DD-PBE0 on r²SCAN+rVV10 geometries run on anatase-phase TiO2, I41/amd phase, (101) film, biaxial strain of 0% (remark: not checked against measurements) finished: theoretical band gap = 3.50 eV
rev-vdW-DF2 run on atomic Cu adsorbed on Al-terminated θ-CuAl2(001) precovered with 2.7 Al per nm², supercell area of 1.46 nm² (remark: this method missed its lab check on clean surfaces) finished: formation energy with respect to Cu(s) = -0.18 eV
optB88-vdW on rev-vdW-DF2 geometries run on bare (110)-oriented tungsten surface, ordered monolayer of the thiol C2H6S (R-SH → RS* + ½ H2, R = ethyl), 4.72 molecules per square nanometre, with 1 in the computational cell (remark: not checked against measurements) finished: average reaction energy per adsorbate (uncoated surface and gas as reference, negative = favourable) = -2.47 eV
DFT (r2SCAN) run on β-Si3N4, pair made of H in an interstitial position and a Ge-on-Si substitution (H_{i}–Ge_{Si}), charge +1, C1 symmetry, local vibrational mode: the 4th highest of 4, mostly of atoms other than the defect's H, in a phonon gap (remark: its lab check passed, but had no case like this) finished: harmonic vibrational wavenumber = 780 cm⁻¹, harmonic vibrational frequency of the deuterated defect (H → D) = 766 cm⁻¹, harmonic vibrational frequency with one ¹⁴N atom 1.07 Å from the defect's H replaced by ¹⁵N = 763 cm⁻¹
RPBE on rescaled r²SCAN geometries run on Cu [Fm-3m], O–vacancy complex (remark: not checked against measurements) finished: common logarithm of the vacancy content per matrix atom that puts half of the O in O–vacancy complexes at 100 °C = -11.9, common logarithm of the vacancy content per matrix atom that puts half of the O in O–vacancy complexes at 400 °C = -7.2, common logarithm of the vacancy content per matrix atom that puts half of the O in O–vacancy complexes at 800 °C = -5.0
r²SCAN+rVV10 run on Mo(110) with its terrace covered by 0.9 Cl per nm², etch step *MoCl2 + *Cl → MoCl3(g) (the Mo is an adatom, and takes Cl from the terrace), 1.12 nm² supercell (remark: other bonds change too) finished: molybdenum-chlorine distance in the transition-state geometry, for the bond that forms = 2.43 Å, Mo–Cl separation at the saddle point (shortest of 3 bonds broken in the reaction) = 3.43 Å, Mo–Cl separation at the saddle point (longest of 3 bonds broken in the reaction) = 5.02 Å, lower limit of the imaginary vibrational frequency at the transition state = 81 cm⁻¹
DFT (r2SCAN) run on 4H-SiC, Ta in an interstitial position (Ta_{i}), most stable configuration of each charge state (remark: not checked against measurements) finished: relaxation volume (charge state +2, electron reservoir at the VBM) = 18.7 Å3, defect relaxation volume in charge state +2 at E_F = E_CBM = 19.4 Å3, formation energy shift per percent of tensile biaxial (001) strain, q = +2, at E_F = E_V = -473 meV/%, minimum ∂E_form/∂ε over orientations, uniaxial tension along [100] with lateral relaxation, charge state +2, Fermi level at E_v = -200 meV/%, max. dE_f/dε over orientations (uniaxial stress ∥ [100], tensile ε > 0, q = +2, E_F = E_VBM) = -184 meV/%
DFT (r2SCAN) run on zinc-blende AlP, Cr in an interstitial position (Cr_{i}) (remark: a lower state may be missing) finished: unpaired electron count at charge +2 = 4, unpaired electron count at charge +1 = 5, Cr site-projected magnetic moment inside the PAW augmentation sphere, defect charge +2 = 3.10 μB, Cr site-projected magnetic moment inside the PAW augmentation sphere, defect charge +1 = 3.38 μB
r²SCAN with HSE06 band edges + a polaron self-interaction correction run on baddeleyite (ZrO2), Cl-on-O substitution (Cl_{O}), at the 4e position, surrounded by 3 zirconium and 1 oxygen atoms averaging 2.21 Å away (remark: this method missed its lab check on levels) finished: zero-phonon transition energy for hole capture by the q = 0 defect = 4.81 eV, lattice reorganization energy λ (h⁺ capture, initial q = 0) = 0.73 eV, mean phonon energy E_ph for capture of a hole by the 0 charge state = 67 meV, lower bound on the Huang–Rhys factor S for hole capture in charge state 0 = 10.9, classical nonradiative hole-trapping barrier (defect charge 0 before capture) = 5.72 eV, PL band width W(300 K) for hole capture by the 0 state = 0.56 eV
ωB97M-V//r²SCAN+rVV10 run on HNMe2 adsorbed on α-cristobalite SiO2(101) with 2.4 OSiMe3 and 2.4 OH per nm², non-dissociative adsorption, θ = 0.61 nm⁻² (remark: not checked against measurements; distant slab atoms move, so it may depend on the cell's size; one of several forms of this termination) finished: electronic adsorption energy ΔE_ads, exothermic negative = -0.67 eV
r²SCAN+rVV10 run on ZrO2 in the tetragonal P42/nmc phase with 3.12% gallium and 3.12% tantalum substitution on the cation sublattice, stress-free, Zr30GaTaO64 SQS supercell, one configuration finished: average Z*_Born(Ga) = 3.34 e, average Z*_Born(Zr) = 5.44 e, average Z*_Born(Ta) = 6.32 e, average Z*_Born(O) = -2.70 e
B3LYP-D4/C-PCM run on third transition state in the aqueous cleavage of the Si-Si bond of Si(SiH3)(OH)F-SiH3 (a cluster model of silicon) by HF2⁻, 3 further explicit waters, etchant at 1 mol/L, associative path; at this point: 2 H transfers finished: interatomic distance r(Si-Si) for the bond to the departing group = 4.878 Å, imaginary frequency magnitude = 491 cm⁻¹
DFT (r2SCAN) run on amorphous gallium-zinc oxide (2:1 Ga:Zn), Ga atom (with a share of the trapped electrons; neighbours O at 1.84, 1.88 and 2.00 Å; nearest metal Zn at 2.49 Å; 2.49 Å from the defect) at interstitial H (charge -1; as a hydroxyl; nearest metals Ga at 2.5 Å, Ga at 2.5 Å, Zn at 2.6 Å, Zn at 2.7 Å and Ga at 3.1 Å) (remark: such values missed their lab check; a learned potential made the glass; metals trap two of the electrons, and in HSE06 such forms are almost never as stable as charge +1; includes a lasting rearrangement of the glass) finished: ⁷¹Ga quadrupole coupling C_Q (eQV_zz/h) = 22.7 MHz, η_Q = 0.37
rev-vdW-DF2 run on C in place of one Si atom 3.1 Å below the Si-terminated PtSi(011) surface, axes b < a < c, C relaxes off the site finished: C height above the topmost atoms of the clean surface = -2.76 Å, off-site displacement of C = 0.81 Å, C–Pt nearest-neighbour distance = 2.04 Å, Bader charge on C = -0.30 e, maximal displacement magnitude among host atoms = 0.57 Å
DFT (r2SCAN) run on B1 N1 [F-43m], pair made of a C-on-N substitution and a Be-on-B substitution (C_{N}–Be_{B}), charge 0, C3v symmetry, atom: the defect's Be, with 3 N and 1 C as neighbours finished: highest local vibrational mode (LVM) frequency with only this atom allowed to move = 926 cm⁻¹, middle principal Einstein frequency of the atom with the rest of the lattice held fixed = 905 cm⁻¹, Einstein wavenumber along the softest principal axis (all other atoms fixed) = 524 cm⁻¹
LAK on r²SCAN geometries run on a-InGaZnO4 cooled at a rate of 270 × 10¹² K/s, O atom (bonded to 1 Ga and 2 Zn; 2.02 Å from the defect) at interstitial H (charge +1; as a hydroxyl; nearest metals Zn at 2.6 Å, Ga at 2.7 Å, In at 2.7 Å, Zn at 2.7 Å and Zn at 2.8 Å) (remark: such values missed their lab check; a learned potential made the glass) finished: C_Q (e²qQ/h) of ¹⁷O = 4.33 MHz
PBE0-D3(BJ) run on the gas-phase reaction PMe2(NCO) → PMe2 + NCO (remark: not checked against measurements) finished: bond dissociation enthalpy (BDE) at 298 K = 373.8 kJ/mol, reaction entropy at 298 K and 1 bar = 165 J/(mol K)
r²SCAN-D4//ωB97X-D3(BJ) run on the gas-phase dissociative electron attachment e⁻ + InCl3(NCMe) → InCl2(NCMe)⁻ (as loosely held pieces) + Cl, NCMe: acetonitrile (remark: not checked against measurements) finished: thermochemical reaction threshold ΔE(0 K) = 0.81 eV
PBEsol on HSE06 geometries run on diamond cubic Si, Sc in an interstitial position (Sc_{i}), charge +1, spin 1, about C3v symmetry, nucleus: Si with 4 Si at 2.35 to 2.36 Å, 5.97 Å from the atom with the most spin, mean of 3 alike (remark: the ground state is unsure) finished: Voronoi spin population of the atom = 0.007 electrons
r²SCAN on r²SCAN+rVV10 geometries run on dimerized (100) face of Si0.5Ge0.5, each dimer carrying OH on its silicon atom and H on its germanium atom, with the OH groups zigzagging from side to side along the row, C atom (in C5H8O2; bonded to O and 2 C) of reacted acetylacetone (enol) (inserted into a surface Ge-Si bond), 0.82 nm⁻² coverage (remark: one random arrangement of the alloy; other products may be lower) finished: ground-state QTAIM charge of C = 0.47 e
RPBE-D3//r²SCAN+rVV10 run on InMe3 adsorbed on fluorinated monoclinic HfO2(001), with 7.6 bridging F per nm², non-dissociative adsorption, θ = 0.95 nm⁻² (remark: not checked against measurements; one of several forms of this termination; the surface is metastable, as it has a lower form) finished: electronic adsorption energy ΔE_ads, exothermic negative = -0.74 eV
PBE0-D3(BJ) run on gas-phase reaction BH2(OMe) → BH + MeOH finished: magnitude of the imaginary frequency at the transition state = 1202 cm⁻¹, breaking B-H bond length in the transition state = 1.583 Å, breaking B-O bond length in the transition state = 1.510 Å, interatomic distance between oxygen and hydrogen in the transition state, for the bond that forms = 1.055 Å
scalar-relativistic r²SCAN run on an isolated pair of neutral Ar and Sn atoms, lowest electronic state found, relative to the separate atoms (remark: not checked against measurements) finished: pair potential V(r) at r = 2 Å = 3.457 eV, pair potential V(r) at r = 2.2 Å = 1.551 eV, pair potential V(r) at r = 2.4 Å = 0.650 eV, pair potential V(r) at r = 2.6 Å = 0.232 eV, pair potential V(r) at r = 2.8 Å = 0.046 eV, pair potential V(r) at r = 3 Å = -0.027 eV
rev-vdW-DF2 run on the reaction Rh(acac)(cod)* → Rh(CH3C(O)CHC(CH2)O)(cod)* + H* on Rh(111) precovered with 5.7 NH per nm², 1.57 nm² cell, acac: acetylacetonate, cod: 1,5-cyclooctadiene (remark: this method missed its lab check on clean surfaces' barriers; any barrier to entering the layer is left out) finished: transition-state level on the energy profile, with the gas-phase reactant as zero = 0.02 eV
r²SCAN+rVV10 with PBEsol's Born charges and ε∞ run on rutile TiO2 with 1 Ti replaced by Zn and 1 oxygen vacancy in a supercell of 12 formula units, lowest arrangement found, stress-free, space group Pm, the ideal rutile cell's axes a ≤ b, single domain at 0 K and fixed strain (remark: this method missed its lab check; the cell is polar, so this may be a frozen ferroelectric's response; undoped rutile TiO2 comes out much too soft) finished: ε_r along c between E = −1 and +1 MV/cm = 208, change in c-axis polarization on applying 1 MV/cm along c with the stiffer polarity = 17.24 μC/cm², stored energy density at 1 MV/cm along c (stiffer field polarity) = 6.97 J/cm³, induced polarization P_ind at E = 1 MV/cm (along c, softer polarity) = 19.38 μC/cm², electrostatic energy density stored under a field of 1 MV/cm applied in the softer sense of the c axis = 8.24 J/cm³
CCSD(T)//ωB97X-D3(BJ) run on electron ionization of gaseous RhCl(NH2) with neutral loss of RhCl to leave NH2⁺ and 2 free electrons (remark: not checked against measurements; a ground state's spin is unsure) finished: thermochemical reaction threshold ΔE(0 K) = 13.69 eV
hybrid DFT (HSE06) run on In3AlAs4 (indium aluminum arsenide) [P-43m], C in an interstitial position (C_{i}), ordered phase of the alloy (remark: a charge may not be stable; a lower state may be missing; spin-orbit coupling matters here, and is left out; this method missed its lab check) finished: double donor level (2+/+) above E_v = 0.10 eV, double donor level (2+/+) below E_c = 0.94 eV
DFT (r2SCAN) run on amorphous gallium-zinc oxide (5:1 Ga:Zn), O atom (bonded to 3 Ga; 3.48 Å from the defect) at an O vacancy holding two H (charge +2; as one H on metal and a hydroxyl; the missing O was bonded to 3 Ga; nearest metals Ga at 1.8 Å, Ga at 1.9 Å, Ga at 2.2 Å, Ga at 3.4 Å and Ga at 3.7 Å) (remark: not checked against measurements; a learned potential made the glass; without the cell's charged background, about 0.2 eV higher per unit of positive charge; with the core hole its sign may differ) finished: initial-state chemical shift of the O 1s binding energy from its mean in the defect-free film = -0.29 eV, initial-state ΔBE(O 1s) vs. the same atom without the defect = 0.21 eV
DD-PBE0 run on Cl_O defect in a-In-Ga-Zn-O with a cation ratio of In:Ga:Zn = 2:3:1, O site, d(O–Ga) = 1.87, 2.04 Å and d(O–In) = 2.26, 2.41 Å in the defect-free cell, E_F = E_CBM, chemical potentials from ½Cl2 and ½O2 (remark: a learned potential made the glass; not checked against measurements; one site in one model; may include the glass's own relaxation) finished: energy of formation for charge state +1 = 2.48 eV, energy of formation for charge state -1 = 3.27 eV
optB86b-vdW run on a parallel bilayer of MoS2 in AbA BcB stacking, under a vertical pressure of 4 GPa, sites lettered from the bottom, anions in capitals (remark: not checked against measurements) finished: vacuum-aligned VBM (upper-side vacuum) = -5.442 eV, conduction band edge with respect to the vacuum level above the slab = -4.501 eV
DFT (LDA) run on polar orthorhombic (Pca21) Hf0.5Zr0.5O2 with Si on 3.12% of the cation sites and uncompensated vacancies on 1.56% of the O sites, stress-free, one quasi-random Zr16Hf15SiO63 cell (remark: not checked against measurements) finished: direction-averaged clamped-strain static permittivity = 23.0, average high-frequency dielectric constant ε_∞ = 5.49, long-axis (a) static dielectric constant, strain-clamped = 20.5, ε_22^S (static) = 25.0, static relative permittivity ε_r along the polar c-axis at constant strain = 23.5
rev-vdW-DF2//r²SCAN+rVV10 run on hydroxylated wurtzite ZnO(10-10), with 3.0 terminal OH, 3.0 bridging OH and 3.0 H2O per nm², reaction O-H* + SiMe3(NMe2) → O-SiMe3* + HNMe2 (first ligand exchange), 1.34 nm² supercell (remark: r2SCAN+rVV10 missed its lab check on barriers) finished: activation barrier relative to the adsorbed state = 0.62 eV, E_TS relative to separated reactants = -0.05 eV, reverse barrier height with respect to the products in their adsorbed state = 0.65 eV, overall reaction barrier, maximum energy rise from any state to a subsequent state, including product desorption = 0.62 eV